Calculated properties

According to r²SCAN, SrVTeO6 (#149) (at T = 300 K) has a frequency at which the normalised accumulated lattice thermal conductivity reaches 50% of 66 cm⁻¹ and a frequency at which the normalised accumulated lattice thermal conductivity reaches 90% of 185 cm⁻¹.
According to r²SCAN+U, MgNi4O8 (R-3m) (at 600 K) has a frequency at which the normalised accumulated lattice thermal conductivity reaches 50% of 103 cm⁻¹ and a frequency at which the normalised accumulated lattice thermal conductivity reaches 90% of 270 cm⁻¹.
At the r²SCAN level, cubic Gd2Ge2O7 (at T = 300 K) shows a frequency at which the normalised accumulated lattice thermal conductivity reaches 50% of 64 cm⁻¹ and a frequency at which the normalised accumulated lattice thermal conductivity reaches 90% of 233 cm⁻¹.
According to r²SCAN+rVV10, ZnBeTe2 (#122) (at T = 600 K) has a frequency at which the normalised accumulated lattice thermal conductivity reaches 50% of 38 cm⁻¹ and a frequency at which the normalised accumulated lattice thermal conductivity reaches 90% of 99 cm⁻¹.
According to r²SCAN, AlRuO4 (#14) (at T = 300 K) has a frequency at which the normalised accumulated lattice thermal conductivity reaches 50% of 108 cm⁻¹ and a frequency at which the normalised accumulated lattice thermal conductivity reaches 90% of 264 cm⁻¹.
According to r²SCAN+U, AgNiFeF6 (#163) (at T = 300 K) has a frequency at which the normalised accumulated lattice thermal conductivity reaches 50% of 50 cm⁻¹ and a frequency at which the normalised accumulated lattice thermal conductivity reaches 90% of 212 cm⁻¹.
According to r²SCAN, SrPdTeO6 (P312) (at 600 K) has a frequency at which the normalised accumulated lattice thermal conductivity reaches 50% of 78 cm⁻¹ and a frequency at which the normalised accumulated lattice thermal conductivity reaches 90% of 250 cm⁻¹.
At the r²SCAN level, hexagonal ZnS (at T = 600 K) shows a frequency at which the normalised accumulated lattice thermal conductivity reaches 50% of 52 cm⁻¹ and a frequency at which the normalised accumulated lattice thermal conductivity reaches 90% of 111 cm⁻¹.
According to r²SCAN, Mg2RhIrO8 (#65) (at T = 300 K) has a frequency at which the normalised accumulated lattice thermal conductivity reaches 50% of 91 cm⁻¹ and a frequency at which the normalised accumulated lattice thermal conductivity reaches 90% of 208 cm⁻¹.
At the r²SCAN+rVV10 level, AlOCl (#59) (at T = 600 K) shows a frequency at which the normalised accumulated lattice thermal conductivity reaches 50% of 75 cm⁻¹ and a frequency at which the normalised accumulated lattice thermal conductivity reaches 90% of 345 cm⁻¹.
At the r²SCAN level, ν-NdBO3 (at T = 300 K) shows a frequency at which the normalised accumulated lattice thermal conductivity reaches 50% of 61 cm⁻¹ and a frequency at which the normalised accumulated lattice thermal conductivity reaches 90% of 166 cm⁻¹.
At the r²SCAN level, NaBeSb (#194) (at T = 300 K) shows a frequency at which the normalised accumulated lattice thermal conductivity reaches 50% of 81 cm⁻¹ and a frequency at which the normalised accumulated lattice thermal conductivity reaches 90% of 134 cm⁻¹.